Calculated properties

1. Co4AgAl5 (P4/mmm), (110) surface, 4.0 Å film: GGA-PBEsol γ_surf 2.18 J m-2
2. trigonal Al₃As₂GaSb₂ (P3m1), (112̄0) slab, d_slab = 4.2 Å: MS1 (remark: doubtful: it includes the strain energy of another functional's geometry) γ_surf 0.50 J m-2
3. orthorhombic BrF₂K₃ (Immm), (100) slab, d_slab = 6.4 Å: WC γ_surf 0.35 J m-2
4. Pd3Ni3Ge2Si (P-62m), (10-10) surface, 10.7 Å film: HSE (remark: doubtful: it includes the strain energy of another functional's geometry) γ_surf 1.62 J m-2
5. tetragonal CuScY (I4mm), (110) slab, d_slab = 14.1 Å: GGA-PBEsol γ_surf 1.14 J m-2
6. rhombohedral CN₃Nb₃Ti (R3m), (112̄0) slab, d_slab = 6.2 Å: SevenNet-0 (machine-learned potential) γ_surf 1.89 J m-2
7. Bi2Sb2Te3 (R-3m), (11-20) surface, 10.9 Å film: PET-OMat-S+D3(BJ) (machine-learned potential) γ_surf 0.56 J m-2
8. Fe7Co (P-6m2), (11-20) surface, 4.9 Å film: r²SCAN (remark: doubtful) γ_surf 3.93 J m-2
9. perovskite GdO₃V, (100) slab, d_slab = 5.6 Å: HSE (remark: not the ground state; doubtful: it includes the strain energy of another functional's geometry) γ_surf 1.37 J m-2
10. monoclinic CoTe₂ (cobalt ditelluride) (C2/m), (100) slab, d_slab = 9.6 Å: SevenNet-0 (machine-learned potential) γ_surf 0.39 J m-2
11. monoclinic S₄SeSr₅ (C2/m), (100) slab, d_slab = 18.4 Å: HSE γ_surf 1.15 J m-2
12. monoclinic AuLa₄Ru (C2/c), (010) slab, d_slab = 12.7 Å: vdW-DF2 (remark: doubtful: it includes the strain energy of another functional's geometry) γ_surf 0.64 J m-2
13. hexagonal AlCMoTi (P6₃mc), (112̄0) slab, d_slab = 4.5 Å: r²SCAN γ_surf 2.63 J m-2
14. trigonal AgCu₂Sb₂Sr (P3̄m1), (101̄0) slab, d_slab = 11.4 Å: r2SCAN+SOC (remark: doubtful: it includes the strain energy of another functional's geometry) γ_surf 0.75 J m-2
15. tetragonal Ge₂Ti₃ (P4/mbm), (100) slab, d_slab = 13.5 Å: MS0 (remark: doubtful: it includes the strain energy of another functional's geometry) γ_surf 2.41 J m-2
16. orthorhombic PtSeSn (Pca2₁), (100) slab, d_slab = 12.5 Å: HSE (remark: doubtful: it includes the strain energy of another functional's geometry) γ_surf 1.04 J m-2
17. tetragonal CuPdSn (I4/mmm), (001) slab, d_slab = 6.8 Å: r2SCAN+SOC γ_surf 0.75 J m-2
18. Ba2SiO2S2 (P21/m), (010) surface, 9.1 Å film: r²SCAN γ_surf 0.53 J m-2
19. CsAgCl2 (Cmcm), (001) surface, 5.5 Å film: DFT-LDA (remark: doubtful: it includes the strain energy of another functional's geometry) γ_surf 0.23 J m-2
20. rhombohedral C₂Ta₃ (R3̄m), (112̄0) slab, d_slab = 10.9 Å: PET-OMat-S (machine-learned potential) γ_surf 3.20 J m-2
21. tetragonal AlSiY (I4₁md), (110) slab, d_slab = 7.2 Å: r2SCAN+SOC (remark: doubtful: it includes the strain energy of another functional's geometry) γ_surf 1.20 J m-2
22. tetragonal Co₃Pt₅ (P4/mmm), (110) slab, d_slab = 5.7 Å: MACE-MPA-0 (machine-learned potential) γ_surf 2.07 J m-2
23. orthorhombic AlCoRu (Cmcm), (001) slab, d_slab = 8.5 Å: PET-OMat-S (machine-learned potential) γ_surf 1.75 J m-2
24. orthorhombic CaCu₂GaGe (Imm2), (100) slab, d_slab = 12.0 Å: HSE03 (remark: doubtful: it includes the strain energy of another functional's geometry) γ_surf 1.00 J m-2